1. filled skutterudite CeRu4Sb12: HSE06+D3 unit cell dimension a 9.132 Å [experimental value: a = 9.266 Å (filled skutterudite)]